Calculated properties

Calculations on Cu3OI (Pm-3m, #221) with r2SCAN (remark: doubtful: it includes the strain energy of another functional's geometry) yield an E_form of -0.1 eV/atom.